{"formula": "In3GaTeS3", "sg": "Pm, #6", "case": "+1.5% (001) biaxial strain, out-of-plane dimension fixed", "xc": "PBEsol", "remark": "without LO-TO splitting", "highest Γ-point phonon frequency [cm⁻¹]": 322}
{"formula": "CuAu-I GaAlAs2", "case": "at 8 GPa", "xc": "r2SCAN", "remark": "without LO-TO splitting", "highest Γ-point phonon frequency [cm⁻¹]": 412}
{"formula": "Ca4Pt2FeNiN2", "sg": "I4/mmm, #139", "case": "-0.8% isotropic strain within the (001) plane", "xc": "PBEsol", "remark": "without LO-TO splitting", "highest Γ-point phonon frequency [cm⁻¹]": 862}
{"formula": "LiLa2AuO2Se2", "sg": "P-4m2, #115", "case": "+2.4% isotropic strain within the (001) plane", "xc": "r2SCAN", "remark": "without LO-TO splitting", "highest Γ-point phonon frequency [cm⁻¹]": 422}
{"formula": "Mo2Zn2C", "sg": "P63/mmc", "xc": "PBEsol", "remark": "without LO-TO splitting", "highest Γ-point phonon frequency [cm⁻¹]": 654}
{"formula": "Ba5SSe4", "sg": "Immm, #71", "xc": "r2SCAN", "remark": "without LO-TO splitting", "highest Γ-point phonon frequency [cm⁻¹]": 194}
{"formula": "NiCo5", "sg": "P2/m, #10", "xc": "PBEsol", "remark": "without LO-TO splitting", "highest Γ-point phonon frequency [cm⁻¹]": 285}
{"formula": "AgNiP", "sg": "P-6m2, #187", "xc": "GAM", "remark": "doubtful: it relaxed to a cell whose proportions differ from the given one's by over 8%; without LO-TO splitting", "highest Γ-point phonon frequency [cm⁻¹]": 391}
{"formula": "Y2LuAlO6", "sg": "R-3", "case": "-2% biaxial strain in the (10-10) plane", "xc": "r2SCAN", "remark": "without LO-TO splitting", "highest Γ-point phonon frequency [cm⁻¹]": 726}
{"formula": "YAlCl6", "sg": "C2, #5", "xc": "rVV10", "remark": "without LO-TO splitting", "highest Γ-point phonon frequency [cm⁻¹]": 345}
{"formula": "Zn2CdHgS3Se", "sg": "Amm2, #38", "xc": "Stillinger-Weber (force field)", "remark": "without LO-TO splitting", "highest Γ-point phonon frequency [cm⁻¹]": 431}
{"formula": "La2LuSnN", "sg": "P4/mmm", "xc": "PET-OMAD-S (machine-learned potential)", "remark": "without LO-TO splitting", "highest Γ-point phonon frequency [cm⁻¹]": 317}
{"formula": "Sn3CdO4", "sg": "Amm2, #38", "case": "lattice fixed to that of Sn3ZnO4", "xc": "rVV10", "remark": "without LO-TO splitting", "highest Γ-point phonon frequency [cm⁻¹]": 483}
{"formula": "Cd6SnO8", "sg": "Fm-3m", "xc": "PET-OMAD-S (machine-learned potential)", "remark": "without LO-TO splitting", "highest Γ-point phonon frequency [cm⁻¹]": 511}
{"formula": "LaBiTiAlO6", "sg": "R3, #146", "xc": "r2SCAN", "remark": "without LO-TO splitting", "highest Γ-point phonon frequency [cm⁻¹]": 716}
{"formula": "MgCdHgTe3", "sg": "P-4m2, #115", "xc": "PBEsol", "remark": "without LO-TO splitting", "highest Γ-point phonon frequency [cm⁻¹]": 272}
{"formula": "RuZn2Al6", "sg": "P-62m, #189", "xc": "PBEsol", "remark": "without LO-TO splitting", "highest Γ-point phonon frequency [cm⁻¹]": 338}
{"formula": "InPO4 (indium phosphate)", "sg": "Cmmm, #65", "case": "under +1.8% shear between [010] and [100]", "xc": "r2SCAN", "remark": "without LO-TO splitting", "highest Γ-point phonon frequency [cm⁻¹]": 876}
{"formula": "TiZnIn2", "sg": "P4/mmm, #123", "case": "lattice fixed to that of ScZnIn2", "xc": "PET-OMAD-S (machine-learned potential)", "remark": "without LO-TO splitting", "highest Γ-point phonon frequency [cm⁻¹]": 195}
{"formula": "RbMgN3O6", "sg": "R3, #146", "xc": "r²SCAN+D3(BJ)-ATM", "remark": "without LO-TO splitting", "highest Γ-point phonon frequency [cm⁻¹]": 1415}
{"formula": "NbFe5", "sg": "F-43m, #216", "case": "at 6 GPa", "xc": "r2SCAN", "remark": "without LO-TO splitting", "highest Γ-point phonon frequency [cm⁻¹]": 462}
{"formula": "MgHfAgZn", "sg": "F-43m", "xc": "r2SCAN", "remark": "without LO-TO splitting", "highest Γ-point phonon frequency [cm⁻¹]": 247}
{"formula": "Zn4SSeTe2", "sg": "R3m, #160", "xc": "PBEsol", "remark": "without LO-TO splitting", "highest Γ-point phonon frequency [cm⁻¹]": 303}
{"formula": "SnSe (tin monoselenide)", "sg": "P63mc, #186", "case": "lattice fixed to that of GeSe", "xc": "LDA", "remark": "without LO-TO splitting", "highest Γ-point phonon frequency [cm⁻¹]": 235}
{"formula": "Na2LiAg3C6", "sg": "R32", "case": "+0.75% uniaxial strain along [11-20]", "xc": "PBEsol", "remark": "without LO-TO splitting", "highest Γ-point phonon frequency [cm⁻¹]": 1977}
{"formula": "WC-type molybdenum monocarbide", "case": "+1% isotropic strain within the (0001) plane", "xc": "r2SCAN", "remark": "without LO-TO splitting", "highest Γ-point phonon frequency [cm⁻¹]": 593}
{"formula": "ScCuIn", "sg": "F-43m, #216", "xc": "PBEsol", "remark": "without LO-TO splitting", "highest Γ-point phonon frequency [cm⁻¹]": 216}
{"formula": "CoSn2I6", "sg": "C2/m, #12", "xc": "rVV10", "remark": "without LO-TO splitting", "highest Γ-point phonon frequency [cm⁻¹]": 143}
{"formula": "B2 TiCu", "sg": "Pm-3m, #221", "case": "lattice fixed to that of TiRu", "xc": "SevenNet-0 (machine-learned potential)", "remark": "without LO-TO splitting", "highest Γ-point phonon frequency [cm⁻¹]": 173}
{"formula": "HfMnAu4", "sg": "P4/mmm, #123", "case": "at 4 GPa", "xc": "HSE06", "remark": "without LO-TO splitting", "highest Γ-point phonon frequency [cm⁻¹]": 184}
{"formula": "BaCaMgTe3", "sg": "Cmcm, #63", "case": "+3% isotropic strain within the (100) plane", "xc": "PBEsol", "remark": "without LO-TO splitting", "highest Γ-point phonon frequency [cm⁻¹]": 275}
{"formula": "Au2AgPd3In2", "sg": "C222", "xc": "PBEsol", "remark": "without LO-TO splitting", "highest Γ-point phonon frequency [cm⁻¹]": 183}